K2NiCl4 (I4/mmm) was studied in PBEsol+SOC, where its N(E) within ~0.2 eV of E_F equals 0.270 states/eV per atom, its maximum site-projected spin moment equals 0.696 μB and its maximum absolute local orbital moment equals 0.047 μB.
hexagonal AuGa (P63/mmc) was studied in HSEsol, where its N(E) within ~0.2 eV of E_F equals 0.286 states/eV per atom and its average Fermi velocity equals 12.28 10⁵ m/s.
tetragonal Ta8Ni(110) (I4/mmm) (20.2 Å thick film) was studied in HSE06, where its N(E) within ~0.2 eV of E_F equals 0.774 states/eV per atom.
monoclinic La3Ni7Cu2(100) (C2/m) (4.1 Å thick film) was studied in LDA (remark: doubtful: the average over energy may be far from the value at the Fermi level itself, and can even change the other way), where its N(E) within ~0.2 eV of E_F equals 0.952 states/eV per atom.
Within vdW-DF-cx, hexagonal LaRuIn (P-62m) is found to have a N(E) within ~0.2 eV of E_F of 0.725 states/eV per atom.
orthorhombic NbCo (Pnma) was studied in HSE06, where its N(E) within ~0.2 eV of E_F equals 0.380 states/eV per atom.
hexagonal Ca3PtGa3Sn2(10-10) (P-62m) (12.5 Å thick film) was studied in PBEsol, where its N(E) within ~0.2 eV of E_F equals 0.500 states/eV per atom.
The (10-11) surface of Co7Ni2 (P-31m) (9.4 Å film) was studied in r²SCAN, where its N(E) within ~0.2 eV of E_F equals 0.915 states/eV per atom, its spin polarisation near the Fermi level equals -66.87 % and its maximum site-projected spin moment equals 2.111 μB.
tetragonal IrNi3CuAl5 (P4mm) was studied in PBEsol, where its N(E) within ~0.2 eV of E_F equals 0.327 states/eV per atom, its shear modulus (VRH average) equals 85.86 GPa, its aggregate Young's modulus Y (VRH) equals 221.6 GPa, its elastic tensor component C11 equals 257.7 GPa, its elastic tensor component C12 equals 132.8 GPa and its elastic tensor component C13 equals 147.0 GPa.
The (110) surface of Y2ScAg (P4/mmm) (4.9 Å film) was studied in r2SCAN+rVV10, where its N(E) within ~0.2 eV of E_F equals 1.476 states/eV per atom.
Within PBEsol, tetragonal ScTi2Fe3(110) (P4/mmm) (12.5 Å thick film) is found to have a N(E) within ~0.2 eV of E_F of 0.902 states/eV per atom, a spin polarisation near the Fermi level of -32.85 % and a maximum site-projected spin moment of 1.555 μB.
Within PBEsol, the (110) surface of VPdAu (I4mm) (7.8 Å film) is found to have a N(E) within ~0.2 eV of E_F of 0.930 states/eV per atom, a spin polarisation near the Fermi level of 21.01 % and a maximum site-projected spin moment of 1.750 μB.
Within r2SCAN+SOC, monoclinic ZrTi2Nb6(001) (C2/m) (14.0 Å thick film) is found to have a N(E) within ~0.2 eV of E_F of 1.509 states/eV per atom.
orthorhombic BiSb3Te6 (Imm2) was studied in HSE06, where its N(E) within ~0.2 eV of E_F equals 0.575 states/eV per atom.
tetragonal BaMgAg(100) (I4/mmm) (7.1 Å thick film) was studied in r2SCAN+SOC, where its N(E) within ~0.2 eV of E_F equals 0.689 states/eV per atom.
Within HSE06, trigonal Sc2Pd3Al(10-10) (P-3m1) (11.7 Å thick film) is found to have a N(E) within ~0.2 eV of E_F of 0.476 states/eV per atom.
tetragonal Si4C(101) (I41/amd) (10.4 Å thick film) was studied in HSE06, where its N(E) within ~0.2 eV of E_F equals 0.228 states/eV per atom.
orthorhombic TiNb2Mo3(010) (Amm2) (9.1 Å thick film) was studied in HISS+SOC, where its N(E) within ~0.2 eV of E_F equals 0.765 states/eV per atom.
Within r²SCAN, monoclinic Sc6Se5S(010) (C2/m) (17.1 Å thick film) is found to have a N(E) within ~0.2 eV of E_F of 0.274 states/eV per atom.
Within PBEsol, rhombohedral Sc2PBi (R3m) is found to have a N(E) within ~0.2 eV of E_F of 0.736 states/eV per atom and an average Fermi velocity of 3.908 10⁵ m/s.
Within HSE06, the (010) surface of La2InGe (Amm2) (13.9 Å film) is found to have a N(E) within ~0.2 eV of E_F of 0.783 states/eV per atom.
The (001) surface of Ca2Pd2Au3 (C2/m) (19.2 Å film) was studied in r2SCAN+SOC, where its N(E) within ~0.2 eV of E_F equals 0.324 states/eV per atom.
The (11-20) surface of Pt2PdNi3 (P3m1) (6.7 Å film) was studied in HSE06, where its N(E) within ~0.2 eV of E_F equals 0.250 states/eV per atom, its spin polarisation near the Fermi level equals 12.37 % and its maximum site-projected spin moment equals 1.434 μB.
Within optB86b-vdW, a slab model of the (111) surface of ordered W0.5Mo0.5 (ca. 7 Å thick) is found to have a N(E) within ~0.2 eV of E_F of 0.834 states/eV per atom.